[r2SCAN+rVV10] CsKMoSe4 (space group P21/m): heat of formation = -1.00 eV/atom
[r2SCAN] RhVNb6 (space group I4/mmm): heat of formation = -0.13 eV/atom
[r2SCAN] Hf5TiIn6 (space group Immm): heat of formation = -0.26 eV/atom
[r2SCAN] Er2Te4SO14 (space group P-1): heat of formation = -1.93 eV/atom
[r2SCAN] SnIn3 (space group C2/m): heat of formation = 0.06 eV/atom
[r2SCAN+U] MoLi5O5 (space group C2/m): heat of formation = -2.17 eV/atom
[r2SCAN] Ag5Au (space group Cmmm): heat of formation = -0.04 eV/atom
[r2SCAN] tungsten digermanide (WGe2) (space group Pnma): heat of formation = 0.07 eV/atom
[r2SCAN+rVV10] TiLi2Cs2Se4 (space group C222): heat of formation = -1.51 eV/atom
[r2SCAN+rVV10] AuNpCl6 (space group P-1): heat of formation = -1.45 eV/atom
[r2SCAN+rVV10] chlorobenzoic acid (C7H5O2Cl) (space group P-1): heat of formation = -0.33 eV/atom
[r2SCAN] Zn3RhCa2Ge4 (space group P-4m2): heat of formation = -0.42 eV/atom
[r2SCAN] NiBa2C2 (space group P-3m1): heat of formation = -0.14 eV/atom
[r2SCAN] Hf3PrF15 (space group R3m): heat of formation = -4.13 eV/atom
[r2SCAN] Zn5Au3Ag (space group P63/mcm): heat of formation = -0.18 eV/atom
[r2SCAN+U+rVV10] MoNaCs2Br6 (space group Fm-3m): heat of formation = -1.59 eV/atom
[r2SCAN] Bi4Ni3Hf3 (space group I-43d): heat of formation = -0.24 eV/atom
[r2SCAN] Ru6Ti5Sb (space group Immm): heat of formation = -0.74 eV/atom
[r2SCAN] SnAuSc2 (space group P21/m): heat of formation = -0.76 eV/atom
[r2SCAN] KCl2F8 (space group I422): heat of formation = -1.08 eV/atom
[r2SCAN] CoMnYC2 (space group I-4m2): heat of formation = -0.14 eV/atom
[r2SCAN] RuCoGd (space group Imma): heat of formation = -0.20 eV/atom
[r2SCAN+U] RhNiBi2O8 (space group P2/m): heat of formation = -1.00 eV/atom
[r2SCAN+rVV10] InLiI2 (space group Pnma): heat of formation = -0.90 eV/atom
[r2SCAN] Y3Pt4Ge13 (space group Cc): heat of formation = -0.52 eV/atom
[r2SCAN] Nb10Ti2Ba6Si8O51 (space group P1): heat of formation = -3.13 eV/atom
[r2SCAN] SnRhTm (space group P-62m): heat of formation = -0.98 eV/atom
[r2SCAN+U] Am2FeSbO7 (space group Imma): heat of formation = -2.52 eV/atom
[r2SCAN] SnCaCs2F6 (space group Fm-3m): heat of formation = -3.15 eV/atom
[r2SCAN+U] Ni3LiNa2O6 (space group P-1): heat of formation = -1.39 eV/atom
[r2SCAN] AlPdSc2 (space group P4/mmm): heat of formation = -0.68 eV/atom
[r2SCAN] PdCoGe4 (space group R-3m): heat of formation = -0.07 eV/atom